Formula  Space group  System  Theory  Result
D022 vanadium trialuminide  -  Ir_V defect, substitution level 1/9  rev-vdW-DF2  DOS within ~0.4 eV of EF 0.319 states/eV per atom
RhCoNi2Ag2  P1  -  HSE06  net magnetic moment μ 0.79 μB/atom
Ti4Nb2Mo  -  (001) film, about 12 Å thick ({11-20} on the underlying hexagonal axes), with Ta for the outermost Nb  LDA  work function Φ 4.27 eV
LaCoNiAs2  I-4m2  (100) surface plane, film 8.1 angstroms in thickness  HSE06  net magnetic moment μ 0.32 μB/atom
indium(III) telluride  C2/m  two-dimensional (2D) nanosheet, thickness 1 layer  HSE06+D3  VBM depth below vacuum 5.28 eV
SrRu2GeP  I4mm  Ca substituting for Sr, 20% Ca  r2SCAN+D3(BJ)-ATM  DOS within ~0.4 eV of EF 0.430 states/eV per atom
lutetium pyrosilicate  C2/m  vanadium atom occupying a silicon lattice site, substitution level 1/6  HLE16  total magnetic moment per cell 0.999 Bohr magnetons; maximum spin magnetic moment on a single atom 1.165 Bohr magnetons
Hf2CN4  P-3m1  (10-11) surface plane, film 8.5 angstroms in thickness  rMS-RPBEl  VBM depth below vacuum 5.41 eV